Computed values

## L12 Fe₃Pt, +1% biaxial strain parallel to (001)
PBE results
D_calc: 11.57 g/cm³
average distance from each atom to its closest neighbor: 2.628 angstrom
smallest first-neighbour distance of platinum: 2.628 angstrom
longest Pt–X distance (X = first-shell neighbor): 2.665 angstrom
out-of-plane strain normal to (001): -1.872 %